DD-RSH-CAM predicts that P_{F} in CaF2 (space group Fm-3m, No. 225) has a distance from the P atom to its nearest neighbour, F (charge +1) of 1.70 Å, a displacement of the P atom from the lattice site (charge +1) of 0.52 Å, a distance from the P atom to its nearest neighbour, F (charge 0) of 1.84 Å, a displacement of the P atom from the lattice site (charge 0) of 0.44 Å, a distance from the P atom to its nearest neighbour, Ca (charge -1) of 2.57 Å and a displacement of the P atom from the lattice site (charge -1) of 0.01 Å.
r2SCAN-D4//ωB97X-D3(BJ) predicts that the gas-phase dissociative electron attachment e⁻ + SiH2(py) → SiH(py)⁻ + H (py: pyridine) (remark: not checked against measurements) has a thermochemical threshold energy at 0 K of 2.04 eV.
transition-state theory on optB88-vdW//r2SCAN+rVV10 gives tricarbonyl(trimethylenemethane)ruthenium adsorbed on a full inhibitor layer of methanesulfonic acid (bound by MeSO3H → CH3SO3* + ½ H2; 5.4 per nm²) on bare (111) face of copper (supercell area of 1.48 nm²) (remark: not checked against measurements; the reference layer relaxed to a lower form; with estimated vibrations) a log10 of the rate constant of molecular desorption in s⁻¹ (150 °C) of 11.8 and a log10 of the rate constant of molecular desorption in s⁻¹ (250 °C) of 12.9.
r2SCAN+rVV10 predicts that tris(acetylacetonato)iridium adsorbed on a full inhibitor layer of (dimethylamino)trimethylsilane (bound by SiMe3(NMe2) + H* → SiC3H9* + C2H7N; 2.8 per nm²), less one molecule per cell, on amorphous SiO2 with 4.1 OH per 100 Å² of surface (supercell area of 1.45 nm²) (remark: one patch of a glass that a learned potential made; the slab has a lower form) has a shortest distance from the molecule's C to an inhibitor's H of 2.62 Å, a height of the precursor's Ir above the undisturbed layer's top heavy atom of 2.2 Å and a net Bader charge of the adsorbed molecule of 0.01 e.
TASK gives O vacancy with added N near the amorphous Al2O3/amorphous InGaZnO4 interface (in the amorphous Al2O3, 2.0 Å away from interface 2) (remark: one site in one model; the glass itself may hold the carrier; its depth differs with its charge; the same calculation in HSE06 missed its lab check) a transition level above valence band of amorphous InGaZnO4 (+2/+1) of 0.39 eV and a transition level above valence band of amorphous InGaZnO4 (+1/0) of 0.92 eV.
r2SCAN gives P42/nmc-phase ZrO2 whose cation sites are 6.25% Ba and whose O sites are 3.12% vacant, the vacancies compensating the dopant (polar-phase (001) in-plane lattice, ε∥ = -2%, this phase in its lowest-energy epitaxial orientation, single quasirandom Zr30Ba2O62 supercell) (remark: not checked against measurements; the tetragonal cell is distorted, and is tetragonal only on average) a shortest edge of the pseudocubic cell of 4.971 Å, a middle edge of the pseudocubic cell of 5.224 Å and a longest edge of the pseudocubic cell of 5.307 Å.
PW6B95-D3(BJ)//ωB97X-D3(BJ) predicts that the gas-phase proton-transfer reaction Ga(C2H5)3 + HI → Ga(C2H5)2I + C2H6 (remark: the same calculation in ωB97M-V missed its lab check on activation energies) has an activation enthalpy at 298 K (from separated reactants, singlet path) of 0.7 kJ/mol.
rev-vdW-DF2//r2SCAN+rVV10 predicts that the etch step (*Ge)GeF3 + HF(g) + H2O(g) → *GeH + GeF4(g) + H2O(g) (HF breaking the last Ge-Ge back bond, with H2O as the proton's relay; once the site has reacted with 2 HF) on Ge(100)-(2×1), with one H on each dimer atom (1.28 nm² cell) (remark: r2SCAN+rVV10 missed its lab check on barriers) has an activation barrier (from the adsorbed state) of 2.14 eV and a transition-state energy (relative to the separated reactants) of 1.15 eV.
harmonic transition-state theory on RPBE//rev-vdW-DF2 gives the reaction Mo(NH2)* → Mo(NH)* + H* on Mo/N-terminated β-Mo2N(001) a log10 of the forward rate constant in s⁻¹ (200 °C) of 1.7, a log10 of the forward rate constant in s⁻¹ (300 °C) of 3.8 and a log10 of the forward rate constant in s⁻¹ (400 °C) of 5.2.
RPBE//rev-vdW-DF2 predicts that the reaction Al(Me-amd)(CH3)2* → Al(Me-amd)(CH3)* + CH3* on Ru(0001) (Me-amd: N,N'-dimethylacetamidinate) has an energy of the transition state relative to the gas-phase reactant of 0.08 eV.
LAK + Boltzmann transport with a constant mean free path gives Y2CH2 (space group P-3m1) (r2SCAN structure) (remark: not checked against measurements; its Fermi surface is small, so slight doping could change this greatly) a transverse orbital magnetoresistance Δρ/ρ (averaged over three axes, with field times mean free path at 100 T nm) of 2.2 %, a transverse orbital magnetoresistance Δρ/ρ (averaged over three axes, with field times mean free path at 1000 T nm) of 160 %, a longitudinal orbital magnetoresistance Δρ/ρ (averaged over three axes, with field times mean free path at 100 T nm) of 0.39 % and a longitudinal orbital magnetoresistance Δρ/ρ (averaged over three axes, with field times mean free path at 1000 T nm) of 8.5 %.
ωB97X-D3(BJ) gives gaseous SnFCl⁺ (doublet, cation of: chlorofluorotin) a zero-point energy of 0.073 eV.
r2SCAN+rVV10//rev-vdW-DF2 gives the CH3CH* → CH3* + CH* step on the Si-terminated IrSi(011) surface, indexed with b < a < c (remark: not checked against measurements) a reaction energy (each species adsorbed separately) of 0.36 eV.
r2SCAN+rVV10 gives a single layer of Ga2S3 adopting an α-In2Se3-type lattice (at +2% biaxial strain, uniform polarization reversal at fixed lattice, at the transition state) (remark: not checked against measurements) a shortest Ga-S distance (Ga with 5 neighbors) of 2.20 Å and a longest Ga-S distance (Ga with 5 neighbors) of 3.39 Å.
LAK on r2SCAN geometries predicts that InGaZnO4 (space group R3m) doped with 3.1×10²¹ cm⁻³ Ti on 25% of the In sites (Ga/Zn layer-ordered crystal, periodic neutral dopants, pristine r2SCAN cell, no SOC) (remark: the same calculation in HSE06 missed its lab check; dopant states pin the Fermi level, so the carrier count is an estimate) has an optical effective mass along c (undoped host with as many electrons in rigid bands) of 0.341 m_e and an optical effective mass perpendicular to c (undoped host with as many electrons in rigid bands) of 0.339 m_e.
r2SCAN+rVV10 gives one Ar atom in amorphous phase of Al2SiO5 (at one cell's limiting aperture, a ring window of 4 Al, 2 Si and 6 O atoms, centered 1.58 Å from the closest atom of the undeformed glass, nearest contact Ar–O 2.51 Å) (remark: not checked against measurements; a learned potential made the glass; bonds of the glass change) a barrier to permeation (highest point of the easiest path through the glass, relative to the free gas) of 3.71 eV, a barrier to diffusion (highest point of the easiest path through the glass, relative to the lowest site) of 3.59 eV and a zero-point correction to the barrier to permeation of 0.03 eV.
transition-state theory on r2SCAN+rVV10 gives the reaction Si-O + HCl → Si-Cl + H-O of one molecule with one Si-O bond in amorphous phase of Si2N2O (for one representative 1.64 Å Si–O bond, attacked Si coordinated by 1 O and 3 N, leaving O by 2 Si, Si–O–Si angle 126°) (remark: not checked against measurements; a learned potential made the glass; rough, as the saddle's unstable mode wasn't resolved; no tunnelling or back reaction) a log10 of the prefactor in s⁻¹ (including the zero-point term, 900 °C) of 12.2.
rev-vdW-DF2 gives the reaction IrF6(g) + 3 H2O(g) → Ir(s) + 3/2 O2(g) + 6 HF(g) (remark: this method missed its lab check, putting depositions too far uphill) an electronic reaction energy of 1.29 eV, a reaction free energy with each gas at 1 bar (200 °C) of -1.23 eV, a reaction free energy with each gas at 1 bar (300 °C) of -1.71 eV and a reaction free energy with each gas at 1 bar (400 °C) of -2.20 eV.
r2SCAN ΔSCF on r2SCAN+rVV10 geometries predicts that a Zr atom (bonded to 4 Cl, and to 2 O of the surface) of intact adsorbed ZrCl4 on (OH + H)/Si(100)-(2×1) (one pair per dimer, all OH on one side of the row) (surface coverage 0.85 nm⁻²) (remark: not checked against measurements; less sure, as electrons probably drifted into a level that the hole pulls down; less sure for a transition metal in a compound) has a core-level Zr 3d5/2 binding-energy shift (relative to Zr bonded to 4 Cl in gaseous ZrCl4) of -2.69 eV and a final-state (screening) part of the Zr 3d5/2 shift (relative to Zr bonded to 4 Cl in gaseous ZrCl4) of -1.63 eV.
PBEsol ΔSCF on r2SCAN+rVV10 geometries gives a surface O atom (bonded to 2 Al, and to O of the adsorbate; 2.0 Å below the adsorbate-free surface's top heavy atom) beside adsorbed atomic O on amorphous Al2O3 bearing 7.2 fluorine atoms per square nanometer (surface coverage 0.90 nm⁻²) (remark: its lab check passed, but had no case like this; one small patch, and a learned potential made the glass; the surface is metastable, as it has a lower form; a bond of the surface opens) a core-level O 1s binding energy (from the vacuum level of the adsorbate-free surface, calibrated to one measured line) of 539.62 eV and a core-level O 1s binding-energy shift (relative to the substrate's own line) of 1.88 eV.
ωB97X-D3(BJ) gives gaseous SnCl2(OiPr) (name: dichloro(isopropoxo)tin) a highest Hirshfeld spin population on one Cl atom of 0.14 and a Hirshfeld spin population on the isopropoxo ligand of 0.17.
r2SCAN+rVV10 gives wurtzite GaN co-doped with Ca (16.7% of cation sites) and Si (16.7% of cation sites) ((0001) film, +2% epitaxial strain, one Ga32Ca8Si8N48 SQS supercell) a mean Born effective charge of Ga (perpendicular to c) of 2.70 e, a mean Born effective charge of Ga (along c) of 2.77 e, a mean Born effective charge of Ca (perpendicular to c) of 2.19 e, a mean Born effective charge of Ca (along c) of 2.29 e, a mean Born effective charge of Si (perpendicular to c) of 3.19 e and a mean Born effective charge of Si (along c) of 3.19 e.
r2SCAN gives As_{O} in β-Ga2O3 (space group C2/m, No. 12) (charge -1, on the O site with 3 Ga at 1.84 to 1.94 Å, atom: O with 4 Ga at 1.83 to 2.18 Å, 3.0 Å from the defect) a Bader charge of O (ground state) of -1.31 e and a change in the Bader charge of O (from the perfect crystal) of 0.00 e.
HSE06 gives Ni-doped polar orthorhombic Hf0.5Zr0.5O2 (Pca2₁) with Ni on 6.25% of cation sites and charge-compensating vacancies on 3.12% of O sites (at zero stress, single quasirandom Hf15Zr15Ni2O62 supercell without domain walls, tensor axes: 1 long axis, 3 along P (P = 0 in fluorite)) (remark: not checked against measurements) a piezoelectric constant e33 of -0.75 C/m², a piezoelectric constant e31 of -1.14 C/m², a piezoelectric constant e32 of -1.15 C/m², a piezoelectric constant e15 of -0.13 C/m² and a piezoelectric constant e24 of 0.59 C/m².
ωB97M-V//ωB97X-D3(BJ) gives the reaction ZrFCl(g) → ZrCl(g) + F(g) (remark: not checked against measurements; a ground state's spin is unsure) a bond dissociation energy at 0 K of 6.83 eV.
RPBE-D3//r2SCAN+rVV10 gives MeSH adsorbed on 4H-SiC(0001), with one OH on each top Si atom (adsorbed as the whole molecule, 1.02 per square nanometre) (remark: not checked against measurements; an idealized termination) an adsorption energy (negative if bound) of -0.27 eV.
ωB97M-V//ωB97X-D3(BJ) gives the gas-phase dissociation WCp(CO)2⁺ → W(CO)2⁺ + Cp (remark: not checked against measurements; a ground state's spin is unsure) a dissociation energy at 0 K of 5.34 eV.
ωB97M-V//ωB97X-D3(BJ) gives gaseous CH3OCO (remark: not checked against measurements) an adiabatic electron affinity of 1.37 eV.
ωB97M-V//r2SCAN+rVV10 gives tetrakis(dimethylamido)zirconium adsorbed on amorphous HfO2 with 6.7 OH per 100 Å² of surface (supercell area of 1.19 nm²) (remark: not checked against measurements; one patch of a glass that a learned potential made) a molecular adsorption energy (negative if bound) of -1.01 eV.
HSE06 gives Sb_Ge point defect in unsupported puckered 2D GeSe a highest stable charge of 1 e and a lowest stable charge of -1 e.
ωB97M-V/C-PCM//B3LYP-D4 predicts that the aqueous cleavage of the In-O bond of In(OH)2(H2O)-OZn(OH)(H2O)2 (a cluster model of an oxide of In, Ga, Zn or Sn, such as IGZO or ITO) by H2O2 (keeping its O-O bond) (microsolvated by 3 extra waters, 1 mol/L etchant, metal binds the entering ligand first) (remark: this method missed its lab check; the metal has fewer neighbors than in many solids, so may react far more easily than its film; the metal may hold too few waters; ωB97M-V's barriers on metals are below measured ones; forms with a further bridge, which can be much lower, were left out) has a Gibbs energy barrier at 25 °C (largest rise from the reactants or any minimum reached first) of 51.6 kJ/mol and a log10 of the Eyring rate per bond in s⁻¹ (25 °C, 1 mol/L of etchant) of 3.8.
B2GP-PLYP-D3(BJ)//ωB97X-D3(BJ) gives the gas-phase dissociative electron attachment e⁻ + MoF2Cl3 → MoFCl3 + F⁻ (remark: not checked against measurements) a thermochemical threshold energy at 0 K of 0.20 eV.